Simulation summary

When SrCa$_2$N (R-3m) is calculated with r²SCAN+rVV10, the average Bader charge of Sr is -0.58 e, the average Bader charge of Ca is 1.33 e and the average Bader charge of N is -2.09 e.
When Zn$_4$O$_3$S (I-42m) is calculated with r²SCAN, the average Bader charge of Zn is 1.20 e, the average Bader charge of O is -1.27 e and the average Bader charge of S is -0.98 e.